{"compound": "B-tantalum pentoxide", "system": "Ga_Ta, Δμ_i = 0 for all elements, relative to the elemental phases", "method": "r2SCAN with HSE06 band edges", "remark": "not checked against measurements", "defect formation enthalpy with the Fermi energy at midgap [eV]": 5.82, "stable charge state q at midgap E_F [e]": -2}